According to hybrid DFT (HSE06), Si incorporated on the F sublattice in orthorhombic yttrium trifluoride (No. 62) (on the 4c site with 3 Y + 8 F neighbours at a mean 2.63 Å) (remark: this charge state isn't settled) has a distance from the Si atom to its nearest neighbour, F (charge 0) of 1.98 Å, a displacement of the Si atom from the lattice site (charge 0) of 0.56 Å, a distance from the Si atom to its nearest neighbour, Y (charge -1) of 2.59 Å, a displacement of the Si atom from the lattice site (charge -1) of 0.27 Å, a distance from the Si atom to its nearest neighbour, Y (charge -2) of 2.65 Å and a displacement of the Si atom from the lattice site (charge -2) of 1.08 Å.